Calculated properties

With r2SCAN ΔSCF on r2SCAN+rVV10 geometries, we obtain for a Zr atom (bonded to 3 N and 5 C, and to F of the surface) of intact adsorbed ZrCp(NMe2)3 on fluorinated monoclinic HfO2(-111) surface (18.3 F/nm²) (coverage 0.76 per nm²) (remark: its lab check passed, but had no case like this; the surface is metastable, as it has a lower form; partly dissociated, with a bond stretched by over 18%; its calibration, in a metal, may not carry over; a bond of the surface opens; less sure for a transition metal in a compound) a Zr 3d5/2 BE (vs. E_vac of the adsorbate-free surface, one-point calibration to experiment) of 187.47 eV.